Simulation summary

* MoW2S4Se2 in Cm, atomically thin sheet, 1 layer: r²SCAN+rVV10 (remark: doubtful) CBM depth below vacuum 4.16 eV
* VReSi4 (vanadium rhenium silicide) in C2/m: DFT-PBE D(E) averaged from about 0.2 eV below to about 0.2 eV above EF 0.160 states/eV per atom